Within LAK on r2SCAN geometries, an O atom (bonded to 3 In; 3.49 Å from the defect) at interstitial H (charge -1; as a hydroxyl; nearest metals Ga at 2.3 Å, Ga at 2.8 Å, In at 3.3 Å, In at 3.3 Å and In at 3.6 Å) in amorphous InGaZnO4 (cooled at 270 K/ps) (remark: such values missed their lab check; a learned potential made the glass; metals trap two of the electrons, and in HSE06 such forms are almost never as stable as charge +1) is found to have a ¹⁷O quadrupolar coupling constant C_Q of 4.58 MHz.